Computed values

HSE run on V_O near the a-Al₂O₃/β-Ga₂O₃(2̄01) interface, 1.1 Å into the β-Ga2O3 from interface 1, at a site bonded to 3 Ga (remark: one site in one model; a metastable level; this method missed its lab check) finished: defect transition energy (+1/0) measured upward from the top of the β-Ga₂O₃ valence band = 1.99 eV, transition level below conduction band of β-Ga2O3 (+1/0) = 2.21 eV, +1/0 trap level above the valence band edge of amorphous Al₂O₃ = 1.30 eV, trap level (+1/0) below E_C of a-Al₂O₃ = 4.14 eV
HSE run on V_O near the a-SiO₂/β-Ga₂O₃(2̄01) interface, 1.0 Å into the β-Ga2O3 from interface 1 (remark: one site in one model; a metastable level; this method missed its lab check) finished: defect transition energy (+1/0) measured upward from the top of the β-Ga₂O₃ valence band = 2.27 eV